Simulation summary

r2SCAN molecular dynamics run on indium(III) phosphide [#216], primary P recoil, E_recoil = 10.9 eV, single run, T = 0 K, N = 144 atoms, CN = 4 (In), PKA direction [0.75 0.4 1], 54° off the PKA→In bond vector, impact parameter b = 1.4 Å to P 3.9 Å ahead (remark: may be off, as a trajectory didn't conserve energy well) finished: recoil atom kinetic energy after 4.05 fs = 10.44 eV, recoil atom kinetic energy after 5.44 fs = 10.13 eV, recoil atom kinetic energy after 8.3 fs = 9.38 eV, recoil atom kinetic energy after 11.28 fs = 8.58 eV, recoil atom kinetic energy after 17.62 fs = 7.46 eV, recoil atom kinetic energy after 26.07 fs = 6.47 eV